Calculated properties

| crystal | case | theory | Si-C distance at the transition state (a bond that the reaction forms) [Å] | Ru-H distance at the transition state (a bond that the reaction forms) [Å] | Si-H distance at the transition state (a bond that the reaction breaks) [Å] | lower bound on the transition state's imaginary frequency [cm-1] |
|---|---|---|---|---|---|---|
| H/Si(100)-(2×1) at one H per dimer atom | reaction Si-H* + RuCpEt(CO)2 → Si-Et* + RuH(C5H5)(CO)2 (RuCpEt(CO)2 = dicarbonyl(cyclopentadienyl)(ethyl)ruthenium), supercell area of 1.18 nm² | r2SCAN+rVV10 | 2.12 | 3.21 | 1.55 | 93 |